Formula  System  Functional  Remark  d_min(Al–Al) [angstrom]  Longest Al-Al bond distance [angstrom]  Al(surface)-W(adsorbate) bond distance [angstrom]
pristine aluminum (111) substrate  surface Al atom (bonded to 9 Al, and to W of the adsorbate; level with the adsorbate-free surface's top heavy atom; one of 2 alike) beside the adsorbed product of the step WCl5 → WCl4* + Cl*, θ = 0.91 nm⁻²  r²SCAN+rVV10  the product may have lower forms  2.75  3.01  2.59